Calculated properties

r2SCAN + Boltzmann transport with a constant relaxation time run on La5Ni2Al3 in Cmcm, r2SCAN structure, axes b < c < a (remark: this method missed its lab check on Hall coefficients for a constant mean free path; the mean Hall coefficient's sign depends on the scattering that is assumed) finished: ordinary low-field Hall coefficient R_H for B ∥ a at 295 K (negative for electrons) = 1.43 ×10⁻¹⁰ m³/C, weak-field ordinary Hall coefficient at 295 K with the magnetic field along the b axis = -4.19 ×10⁻¹⁰ m³/C, ordinary part of the weak-field Hall coefficient at 295 K for H//c (R_H < 0 if electron-like) = 0.721 ×10⁻¹⁰ m³/C, low-field ordinary Hall constant at 295 K, averaged over field directions (positive if hole-like) = -0.681 ×10⁻¹⁰ m³/C
HSE06 on r2SCAN geometries run on a-InGaZnO (In:Ga:Zn = 5:1:3), O atom (bonded to 2 In and 2 Zn; 3.23 Å from the defect) at an O vacancy (charge 0; the missing O was bonded to 3 In and 1 Ga; nearest metals In at 2.0 Å, In at 2.1 Å, In at 2.3 Å, Ga at 2.6 Å and In at 3.5 Å) (remark: such values missed their lab check; a learned potential made the glass; it may ionize in a larger cell) finished: oxygen-17 quadrupolar coupling C_Q = -2.86 MHz